Calculated properties

crystal & space group & system & functional & oxygen–fluorine bond distance in the defect center [angstrom] \\
\hline
CaF2 & Fm-3m & O on F's site next to interstitial F, charge -1, C3v symmetry & RPBE at r2SCAN's lattice & 2.148 \\